Calculated properties

At the DFT-r2SCAN level, a magnesium interstitial (Mgᵢ) in GaAl₇N₈ in Cm (ordered phase of the alloy) shows a Mg–N nearest-neighbour bond length for charge +2 of 2.01 Å and a Mg–N nearest-neighbour bond length for charge 0 of 1.96 Å.